Simulation summary

| Formula | Symmetry | System | Functional | Remark | Ionisation energy [eV] |
|---|---|---|---|---|---|
| MgPbF6 | #148 | (11-20) surface, 5.3 Å slab | HSE06 | - | 10.65 |
| Cd2ZnTe3 | #9 | (010) surface, 13.5 Å slab | WC | - | 5.28 |
| InGeTe | R-3m | sheet, 1 layer | optB86b-vdW | - | 5.27 |
| ScCuSe2 | #156 | (11-20) surface, 3.9 Å slab | PBEsol | - | 5.23 |
| Pt3NiO8 | - | neutral vacant oxygen site (Va_O) (next to 1 Ni and 2 Pt) in a sheet, 36-atom simulation cell | AM05 | doubtful: the cell isn't fully relaxed | 7.13 |
| α-gallium(III) oxide | #167 | (11-20) surface, 10.0 Å slab | OFR2 | - | 7.00 |
| HgZn3STe3 | Amm2 | (010) surface, 21.2 Å film | HSE06 | - | 5.71 |
| NiTa2O6 | P42/mnm | (001) surface, 4.5 Å film | HSE06 | - | 8.64 |
| Hf2TiS4Se2 | #12 | sheet, 2-layer | r²SCAN+D3(BJ) | - | 6.07 |
| Mo2S2SeTe | #12 | sheet, 3-layer | rVV10 | doubtful | 4.72 |
| K2HgTe2 | #12 | (010) surface, 10.6 Å slab | HISS | - | 5.38 |
| BaSrZnP2 | #36 | (110) surface, 8.2 Å slab | HSE06 | - | 3.18 |
| AgHg2InS4 | #8 | (010) surface, 8.2 Å slab | r2SCAN | - | 5.80 |
| Pb2SnS2Te | #164 | (10-10) surface, 14.8 Å slab | r2SCAN | - | 5.14 |
| InSbSSe2 | P3m1 | sheet, 1 layer | revTPSS | doubtful | 5.36 |
| YScN2 | I41/amd | (001) surface, 7.0 Å film | PBEsol | - | 3.34 |